Calculated properties

r2SCAN meta-GGA run on C1 Si1 (F-43m), magnesium on the silicon sublattice at the C-core 90° Shockley partial dislocation, Burgers vector 1/6⟨112⟩, line along ⟨110⟩, glide plane (111), core structure: glide set, with the double-period reconstruction, one defect per 12.3 Å of line finished: distance from Mg to its nearest atom (in the bulk, charge -1) = 2.06 Å, Löwdin charge of Mg (in the bulk, charge -1) = 1.55 e, Hirshfeld moment of Mg (in the bulk, charge -1) = 0.06 μB
r2SCAN meta-GGA run on single added Mg atom in borophosphosilicate glass of composition B:P:Si = 3:2:14, for q = +2, averaged over cells with only the lowest-energy site of each counted (remark: this method missed its lab check; the glass is a bond-switching model) finished: distance from Mg to its nearest atom = 1.91 Å